First-principles data

Task: estimate the DFT (PBE) result for the neutral V_Ga defect in Al2GaMn2Ge (P4mm) (simulation box of 24 atoms).
Answer: mean outward shift of the defect site's first shell of neighbours -0.039 Å and largest shift of a host atom 0.117 Å

Q: What does DFT (r2SCAN) give for a neutral O vacancy (site 2 of 3) in Na14Mn2O9 (P-3) (25-atom cell) (remark: doubtful: the result may have an error that comes from the set-up or the analysis)?
A: The mean outward shift of the defect site's first shell of neighbours is -0.023 Å.